crystal	space group	system	method	remark	result
RbScTe2	No. 194	-	DFT (PBEsol)	-	lowest zone-centre optic mode frequency (negative when imaginary) 32.77 cm-1
A15 V3Ir	-	+2.4% biaxial strain in the (111) plane	DFT (PBEsol)	-	lowest zone-centre optic mode frequency (negative when imaginary) 129.0 cm-1
BaPtCd3	No. 107	-	DFT (PBEsol)	-	lowest zone-centre optic mode frequency (negative when imaginary) 57.08 cm-1
Ga2TeSe	R3m	-	rev-vdW-DF2	-	lowest zone-centre optic mode frequency (negative when imaginary) 50.02 cm-1
silyl bromide	No. 31	-	rVV10	-	lowest zone-centre optic mode frequency (negative when imaginary) 35.68 cm-1
galena (lead sulphide)	-	+0.5% uniaxial strain along [110]	optB88-vdW	-	lowest zone-centre optic mode frequency (negative when imaginary) 31.82 cm-1
BaFe2PAs	No. 107	+0.75% uniaxial strain along [100]	DFT (PBEsol)	-	lowest zone-centre optic mode frequency (negative when imaginary) 100.8 cm-1
CsRbAuF6	No. 8	+3% biaxial strain in the (010) plane, other dimensions held	DFT (PBEsol)	-	lowest zone-centre optic mode frequency (negative when imaginary) 46.81 cm-1
Ba2Nb2O7	No. 12	-	HSE06 hybrid DFT	-	lowest zone-centre optic mode frequency (negative when imaginary) 59.80 cm-1
Mg2CdZnO4	Cm	-	DFT (PBEsol)	-	lowest zone-centre optic mode frequency (negative when imaginary) 71.78 cm-1; one-third of the trace of the high-frequency dielectric tensor 4.148; orientationally averaged refractive index in the long-wavelength limit 2.037
LiI2	No. 2	-	r2SCAN meta-GGA	-	lowest zone-centre optic mode frequency (negative when imaginary) 15.11 cm-1; one-third of the trace of the high-frequency dielectric tensor 4.325; orientationally averaged refractive index in the long-wavelength limit 2.080
MnFe2Ni	No. 139	+2% biaxial strain in the (001) plane	r2SCAN meta-GGA	doubtful: it relaxed to a cell whose proportions differ from the given one's by over 8%	lowest zone-centre optic mode frequency (negative when imaginary) 173.3 cm-1
L10 manganese aluminum	-	-1% uniaxial strain along [100]	HSE06 hybrid DFT	doubtful	lowest zone-centre optic mode frequency (negative when imaginary) 251.4 cm-1
lanthanum oxyselenide	No. 139	+0.5% biaxial strain in the (001) plane	r2SCAN meta-GGA	-	lowest zone-centre optic mode frequency (negative when imaginary) 69.02 cm-1; mean κ_lat (T = 300 K) 7.706 W/m·K; phonon thermal conductivity perpendicular to the c-axis at 300 K 9.608 W/m·K; lattice thermal conductivity parallel to c (300 K) 3.901 W/m·K; average lattice thermal conductivity of the isotopically pure crystal at 300 K 7.854 W/m·K
SrPdAuSi2	No. 119	+1.2% uniaxial strain along [110]	HSE06 hybrid DFT	-	lowest zone-centre optic mode frequency (negative when imaginary) 56.50 cm-1
HfZr4MoN6	P3m1	-	PET-MAD-S 1.6 (machine-learned potential)	-	lowest zone-centre optic mode frequency (negative when imaginary) 71.49 cm-1
Sr2Sc3InO8	No. 8	-	SevenNet-0 (machine-learned potential)	-	lowest zone-centre optic mode frequency (negative when imaginary) 76.08 cm-1
K2BaSrI6	No. 146	-0.5% biaxial strain in the (0001) plane	r2SCAN meta-GGA	-	lowest zone-centre optic mode frequency (negative when imaginary) 27.24 cm-1; one-third of the trace of the high-frequency dielectric tensor 2.909; orientationally averaged refractive index in the long-wavelength limit 1.705; birefringence Δn (n_e − n_o) 0.002
W2RhCo	No. 139	-	HSE06 hybrid DFT	-	lowest zone-centre optic mode frequency (negative when imaginary) 149.5 cm-1
Ni2AgCuIn2	No. 156	-2% biaxial strain in the (11-20) plane	DFT (PBEsol)	-	lowest zone-centre optic mode frequency (negative when imaginary) 71.36 cm-1
GaAl2P2Sb	No. 119	-	DFT (PBEsol)	-	lowest zone-centre optic mode frequency (negative when imaginary) 70.44 cm-1
BaLaAgS3	No. 63	+3% uniaxial strain along [001]	r2SCAN meta-GGA	-	lowest zone-centre optic mode frequency (negative when imaginary) 47.59 cm-1
Sr2CaGaN3	No. 123	+3.6% shear strain between [110] and [001]	DFT (PBEsol)	-	lowest zone-centre optic mode frequency (negative when imaginary) 57.73 cm-1
Be4Se3O	P-43m	-1% uniaxial strain along [110]	N12	-	lowest zone-centre optic mode frequency (negative when imaginary) 151.2 cm-1; one-third of the trace of the high-frequency dielectric tensor 5.899; orientationally averaged refractive index in the long-wavelength limit 2.429
BaAs2	No. 15	-	DFT (PBEsol)	doubtful	lowest zone-centre optic mode frequency (negative when imaginary) 25.05 cm-1
Co4PtAl5	No. 123	+1.12% shear strain between [110] and [001]	r2SCAN meta-GGA	-	lowest zone-centre optic mode frequency (negative when imaginary) 61.88 cm-1
CuZnCl3	Cmc21	-	r2SCAN+D3(BJ)	-	lowest zone-centre optic mode frequency (negative when imaginary) -56.95 cm-1; one-third of the trace of the high-frequency dielectric tensor 3.542; orientationally averaged refractive index in the long-wavelength limit 1.882
Sc2HfInC	No. 123	+1.5% uniaxial strain along [110], other dimensions held	HSE06 hybrid DFT	-	lowest zone-centre optic mode frequency (negative when imaginary) 118.7 cm-1
Mn7S3Te4	Imm2	-	MACE-MPA-0 (machine-learned potential)	not the ground state	lowest zone-centre optic mode frequency (negative when imaginary) 29.00 cm-1
solid hydrogen peroxide (HO)	-	at 2 GPa	MACE-MPA-0+D3(BJ) (machine-learned potential)	-	lowest zone-centre optic mode frequency (negative when imaginary) 73.84 cm-1
BaCdIn3	No. 119	-	DFT (PBEsol)	-	lowest zone-centre optic mode frequency (negative when imaginary) 31.45 cm-1
Al5PBi2Sb2	No. 160	-0.8% biaxial strain in the (0001) plane	r2SCAN meta-GGA	-	lowest zone-centre optic mode frequency (negative when imaginary) 30.47 cm-1